a-SiO₂ with an OH site density of 4.1 sites/nm², HfCl4 adsorbed on a full inhibitor layer of CF3COOH (bound by CF3COOH + OH* → C2O2F3* + H2O; 3.4 per nm²), lateral cell area 1.45 nm², under 10 Pa of gas / transition-state theory on HSE06-D3(BJ)//r²SCAN+rVV10 (remark: not checked against measurements; one patch of a glass that a learned potential made; the slab has a lower form; with estimated vibrations) / log10 of the equilibrium fractional coverage by the intact molecule, ignoring reactions (250 °C): -7.8
freestanding (-111)-oriented monoclinic HfO₂ (P21/c) thin film with a thickness of 6 cation layers, bare, defects per 44 Å²: 2 Sc on Hf and 1 V_O, dopant position: cation layer 2 (surface = 1) / r²SCAN on r²SCAN+rVV10 geometries (remark: not checked against measurements) / solution energy (taking up bixbyite Sc2O3 and giving off monoclinic HfO2): 0.686 eV per Sc / change on doping in the vacuum-level step (face near the dopants minus far face): 0.03 eV